Q: What does DFT-r2SCAN give for Ta$_{2}$Nb$_{3}$VC$_{3}$ [P3m1]?
A: The ab-plane electron-phonon resistivity at 300 K is 26.73 μΩ-cm, the c-axis ρ$_{e}$-ph at 300 K is 28.07 μΩ-cm, the electron-phonon coupling parameter is 0.219 and the mean free path l$_{e}$ of conduction electrons at 300 K is 11.93 nm.

Task: estimate the DFT-r2SCAN result for YIrCoSi2 [I-4m2] (on the lattice of CaIrCoSi2).
Answer: ab-plane electron-phonon resistivity at 300 K 20.68 μΩ-cm, c-axis ρ$_{e}$-ph at 300 K 9.508 μΩ-cm, electron-phonon coupling parameter 0.223 and mean free path l$_{e}$ of conduction electrons at 300 K 12.14 nm

Q: What does DFT-PBEsol give for Ir$_{2}$Ag [I4/mmm]?
A: The ab-plane electron-phonon resistivity at 300 K is 10.84 μΩ-cm, the c-axis ρ$_{e}$-ph at 300 K is 13.72 μΩ-cm, the electron-phonon coupling parameter is 0.264 and the mean free path l$_{e}$ of conduction electrons at 300 K is 9.740 nm.

Task: estimate the DFT-r2SCAN result for TiTaHfAl5 [P4/mmm].
Answer: ab-plane electron-phonon resistivity at 300 K 14.88 μΩ-cm, c-axis ρ$_{e}$-ph at 300 K 27.50 μΩ-cm, electron-phonon coupling parameter 0.194 and mean free path l$_{e}$ of conduction electrons at 300 K 11.79 nm

As measured, MgB2 (P6/mmm) has a resistivity of 8 μΩ cm (AlB2 type, 273 K) and an electron–phonon coupling constant of 0.9 (by McMillan's formula, from measured Tc and average phonon energy, mu* = 0.1 assumed).
Task: estimate the DFT-PBEsol result for AlB2-type MgB$_{2}$ [P6/mmm] (remark: doubtful).
Answer: ab-plane electron-phonon resistivity at 300 K 5.908 μΩ-cm, c-axis ρ$_{e}$-ph at 300 K 5.595 μΩ-cm and electron-phonon coupling parameter 0.593

Q: What does DFT-r2SCAN give for ordered Hf$_{2}$In$_{0.5}$Ga$_{0.5}$N [P-6m2]?
A: The ab-plane electron-phonon resistivity at 300 K is 20.90 μΩ-cm, the c-axis ρ$_{e}$-ph at 300 K is 81.72 μΩ-cm, the electron-phonon coupling parameter is 0.344 and the mean free path l$_{e}$ of conduction electrons at 300 K is 7.762 nm.

Q: What does DFT-r2SCAN give for CdPtNiZn [I-4m2]?
A: The ab-plane electron-phonon resistivity at 300 K is 6.775 μΩ-cm, the c-axis ρ$_{e}$-ph at 300 K is 3.480 μΩ-cm, the electron-phonon coupling parameter is 0.178 and the mean free path l$_{e}$ of conduction electrons at 300 K is 21.32 nm.

Q: What does DFT-PBEsol give for ZrAgPdAl [I-4m2] (keeping the ZrRhPdAl lattice)?
A: The ab-plane electron-phonon resistivity at 300 K is 30.94 μΩ-cm, the c-axis ρ$_{e}$-ph at 300 K is 58.04 μΩ-cm, the electron-phonon coupling parameter is 0.328 and the mean free path l$_{e}$ of conduction electrons at 300 K is 6.523 nm.

Task: estimate the DFT-r2SCAN result for Ga$_{2}$InN$_{2}$As [P3m1] (remark: doubtful).
Answer: ab-plane electron-phonon resistivity at 300 K 36.37 μΩ-cm, c-axis ρ$_{e}$-ph at 300 K 85.31 μΩ-cm, electron-phonon coupling parameter 0.219 and mean free path l$_{e}$ of conduction electrons at 300 K 19.31 nm

Q: What does DFT-PBEsol give for Zr$_{2}$W$_{3}$N$_{5}$ [P-6m2] (keeping the Ti$_{2}$W$_{3}$N$_{5}$ lattice)?
A: The ab-plane electron-phonon resistivity at 300 K is 23.58 μΩ-cm, the c-axis ρ$_{e}$-ph at 300 K is 67.54 μΩ-cm, the electron-phonon coupling parameter is 0.348 and the mean free path l$_{e}$ of conduction electrons at 300 K is 7.313 nm.

Q: What does DFT-r2SCAN give for Zr$_{2}$AlSb$_{3}$ [P-4m2]?
A: The ab-plane electron-phonon resistivity at 300 K is 21.99 μΩ-cm, the c-axis ρ$_{e}$-ph at 300 K is 164.0 μΩ-cm, the electron-phonon coupling parameter is 0.369 and the mean free path l$_{e}$ of conduction electrons at 300 K is 8.310 nm.

Task: estimate the DFT-PBEsol result for MgTa$_{2}$Sn [P4/mmm] (keeping the MgZr$_{2}$Sn lattice).
Answer: ab-plane electron-phonon resistivity at 300 K 37.75 μΩ-cm, c-axis ρ$_{e}$-ph at 300 K 17.57 μΩ-cm, electron-phonon coupling parameter 0.434 and mean free path l$_{e}$ of conduction electrons at 300 K 7.578 nm

Task: estimate the DFT-PBEsol result for TaTiSi [P-62m] (remark: doubtful).
Answer: ab-plane electron-phonon resistivity at 300 K 93.00 μΩ-cm, c-axis ρ$_{e}$-ph at 300 K 111.1 μΩ-cm, electron-phonon coupling parameter 0.372 and mean free path l$_{e}$ of conduction electrons at 300 K 3.073 nm

Task: estimate the DFT-r2SCAN result for NbNi$_{4}$Al$_{5}$ [P4/mmm].
Answer: ab-plane electron-phonon resistivity at 300 K 10.79 μΩ-cm, c-axis ρ$_{e}$-ph at 300 K 15.74 μΩ-cm, electron-phonon coupling parameter 0.242 and mean free path l$_{e}$ of conduction electrons at 300 K 12.27 nm

Q: What does DFT-r2SCAN give for LaAgIn$_{3}$ [I4mm]?
A: The ab-plane electron-phonon resistivity at 300 K is 19.82 μΩ-cm, the c-axis ρ$_{e}$-ph at 300 K is 78.43 μΩ-cm, the electron-phonon coupling parameter is 0.319 and the mean free path l$_{e}$ of conduction electrons at 300 K is 12.84 nm.

Task: estimate the DFT-PBEsol result for Ta$_{3}$Ti$_{3}$N$_{4}$ [P4mm] (keeping the Ta$_{3}$W$_{3}$N$_{4}$ lattice).
Answer: ab-plane electron-phonon resistivity at 300 K 26.18 μΩ-cm, c-axis ρ$_{e}$-ph at 300 K 220.9 μΩ-cm, electron-phonon coupling parameter 0.508 and mean free path l$_{e}$ of conduction electrons at 300 K 3.447 nm

Task: estimate the DFT-PBEsol result for TiP-type HfP.
Answer: ab-plane electron-phonon resistivity at 300 K 20.61 μΩ-cm, c-axis ρ$_{e}$-ph at 300 K 32.95 μΩ-cm, electron-phonon coupling parameter 0.209 and mean free path l$_{e}$ of conduction electrons at 300 K 12.12 nm

Q: What does DFT-r2SCAN give for Zr3Si5 [P-62m]?
A: The ab-plane electron-phonon resistivity at 300 K is 53.43 μΩ-cm, the c-axis ρ$_{e}$-ph at 300 K is 57.59 μΩ-cm, the electron-phonon coupling parameter is 1.134 and the mean free path l$_{e}$ of conduction electrons at 300 K is 2.421 nm.

Q: What does DFT-r2SCAN give for YSc2S3 [P-3m1] (remark: doubtful)?
A: The ab-plane electron-phonon resistivity at 300 K is 33.25 μΩ-cm, the c-axis ρ$_{e}$-ph at 300 K is 31.07 μΩ-cm, the electron-phonon coupling parameter is 0.799 and the mean free path l$_{e}$ of conduction electrons at 300 K is 3.122 nm.

Q: What does DFT-r2SCAN give for Pt2CuAl4 [P4/mmm]?
A: The ab-plane electron-phonon resistivity at 300 K is 8.273 μΩ-cm, the c-axis ρ$_{e}$-ph at 300 K is 10.11 μΩ-cm, the electron-phonon coupling parameter is 0.418 and the mean free path l$_{e}$ of conduction electrons at 300 K is 12.71 nm.

Task: estimate the DFT-r2SCAN result for Nb$_{3}$W$_{2}$Mo$_{2}$ [R-3m].
Answer: ab-plane electron-phonon resistivity at 300 K 5.435 μΩ-cm, c-axis ρ$_{e}$-ph at 300 K 6.247 μΩ-cm, electron-phonon coupling parameter 0.259 and mean free path l$_{e}$ of conduction electrons at 300 K 15.89 nm

Task: estimate the DFT-r2SCAN result for Cu2AsTe [P-6m2].
Answer: ab-plane electron-phonon resistivity at 300 K 21.31 μΩ-cm, c-axis ρ$_{e}$-ph at 300 K 17.07 μΩ-cm, electron-phonon coupling parameter 0.839 and mean free path l$_{e}$ of conduction electrons at 300 K 4.761 nm

Q: What does DFT-PBEsol give for Sc3GaC [P63/mmc] (on the lattice of Sc3GaO) (remark: doubtful)?
A: The ab-plane electron-phonon resistivity at 300 K is 55.76 μΩ-cm, the c-axis ρ$_{e}$-ph at 300 K is 45.93 μΩ-cm, the electron-phonon coupling parameter is 0.105 and the mean free path l$_{e}$ of conduction electrons at 300 K is 9.678 nm.

Task: estimate the DFT-r2SCAN result for Nb2MoAu2 [I4/mmm].
Answer: ab-plane electron-phonon resistivity at 300 K 40.98 μΩ-cm, c-axis ρ$_{e}$-ph at 300 K 26.60 μΩ-cm, electron-phonon coupling parameter 0.465 and mean free path l$_{e}$ of conduction electrons at 300 K 5.896 nm